Computed values

Calculations on 6H-SiC (P63mc) (started as P63mc) with PBE (remark: doubtful: it includes the strain energy of another functional's geometry) yield an energy relative to the R3m structure of -0.02 meV/atom.